formula & space group & case & functional & remark & result \\
\hline
Ba2RuCdN & P4/mmm & - & r²SCAN & - & density 6.396 g/cm³; mean distance to the nearest neighbour 2.630 Å; lattice constant a 5.841 Å; lattice constant c 3.820 Å; mean distance from the Cd site to its 22 nearest neighbours 4.022 Å \\
Rh3GaC & Pm-3m & - & r²SCAN & - & density 10.03 g/cm³; mean distance to the nearest neighbour 2.173 Å; lattice constant a 4.014 Å; mean distance from the Rh site to its 2 nearest neighbours 2.007 Å \\
Ag2SnGeSi2P6 & P1 & P1 order with 50% unlike pairs & r²SCAN & - & density 4.278 g/cm³; mean distance to the nearest neighbour 2.308 Å; lattice constant a 6.833 Å; lattice constant b 8.630 Å; lattice constant c 8.658 Å \\
RuZrN2 & C2/m & - & r²SCAN & - & density 8.575 g/cm³; mean distance to the nearest neighbour 2.159 Å; lattice constant a 13.56 Å; lattice constant b 3.306 Å; lattice constant c 5.937 Å; β of the conventional cell 105.9 ° \\
Ca2NdRuO6 & Fm-3m & - & PBEsol & doubtful & density 5.196 g/cm³; mean distance to the nearest neighbour 2.140 Å; lattice constant a 8.137 Å; mean distance from the Ca site to its 12 nearest neighbours 2.879 Å \\
C8H32B6CrO2 & P2_1/c & at 6 GPa & r2SCAN+rVV10 & not the ground state; doubtful: the run may have ended in a false, metastable or unconverged electronic or spin state & density 1.475 g/cm³; shortest distance from Cr to its first shell of neighbours 1.718 Å \\
Hf3Cr2C4N & R3m & - & PBEsol & doubtful & density 10.98 g/cm³; mean distance to the nearest neighbour 2.167 Å; lattice constant a 3.167 Å; lattice constant c 36.64 Å; mean distance from the Cr site to its 6 nearest neighbours 2.121 Å \\
MgLa3Ru & Pm-3m & -0.5% biaxial strain in the (001) plane & r²SCAN & - & density 5.357 g/cm³; mean distance to the nearest neighbour 2.984 Å; shortest distance from Mg to its first shell of neighbours 3.891 Å; longest distance from Mg to its first shell of neighbours 3.908 Å; strain normal to the (001) plane 0.367 % \\
CoTi2O4 & Fd-3m & - & r²SCAN & doubtful & density 4.798 g/cm³; mean distance to the nearest neighbour 1.983 Å; lattice constant a 8.460 Å; mean distance from the Co site to its 4 nearest neighbours 1.958 Å \\
RuNi3Al4 & P4/mmm & - & r²SCAN & - & density 6.587 g/cm³; mean distance to the nearest neighbour 2.497 Å; lattice constant a 4.109 Å; lattice constant c 5.751 Å; mean distance from the Ni site to its 8 nearest neighbours 2.501 Å \\
Ca2CdPBi & Cmc21 & - & HSE06 & - & density 5.279 g/cm³; mean distance to the nearest neighbour 2.870 Å; lattice constant a 4.429 Å; lattice constant b 17.55 Å; lattice constant c 7.003 Å; mean distance from the P site to its 8 nearest neighbours 2.983 Å \\
Au2AsBi & I-42d & - & r²SCAN & - & density 11.29 g/cm³; mean distance to the nearest neighbour 2.586 Å; lattice constant a 5.012 Å; lattice constant c 15.87 Å; mean distance from the Au site to its 4 nearest neighbours 2.688 Å \\
CdTaNO2 & P4mm & - & HSE06 & - & density 8.504 g/cm³; mean distance to the nearest neighbour 2.029 Å; lattice constant a 3.759 Å; lattice constant c 4.689 Å; mean distance from the Cd site to its 8 nearest neighbours 2.624 Å \\
Fe5CoRh2 & P4_2/mmc & - & PBEsol & - & density 9.322 g/cm³; mean distance to the nearest neighbour 2.480 Å; lattice constant a 5.792 Å; lattice constant c 5.778 Å \\
ZrPd2Al & P6_3/mmc & - & r²SCAN & - & density 8.041 g/cm³; mean distance to the nearest neighbour 2.648 Å; lattice constant a 4.285 Å; lattice constant c 8.600 Å; mean distance from the Zr site to its 8 nearest neighbours 2.859 Å \\
InSc3STe5 & Cm & - & r2SCAN+rVV10 & - & density 5.083 g/cm³; mean distance to the nearest neighbour 2.707 Å; lattice constant a 20.63 Å; lattice constant b 4.149 Å; lattice constant c 7.023 Å; β of the conventional cell 91.97 ° \\